wurtzite AlN, defect pair of H at an interstitial site and a substitutional Hf impurity at the Al site (H<sub>i</sub>–Hf<sub>Al</sub>), charge +1, spin 1/2, about Cs symmetry, nucleus: Al with 4 N at 1.88 to 1.90 Å, 4.06 Å from the atom with the most spin
functional: PBEsol on HSE06 geometries
remark: this charge is never the stable one; the isotropic part lacks core polarization
²⁷Al isotropic hyperfine coupling constant: 22.7 MHz
²⁷Al anisotropic hyperfine constant b (A∥ = a + 2b): 2.29 MHz